Computed values

| Compound | Space group | Theory | Remark | Mixing enthalpy with respect to Cm InAl3Sb4 and Cm InAl3As4 [meV atom⁻¹] |
|---|---|---|---|---|
| triclinic ordered In0.25Al0.75Sb0.5As0.5 | P1 | r²SCAN+SOC | doubtful: it includes the strain energy of another functional's geometry | 34.50 |
| triclinic ordered In0.25Al0.75Sb0.75As0.25 | P1 | r²SCANh | doubtful: it includes the strain energy of another functional's geometry | 21.09 |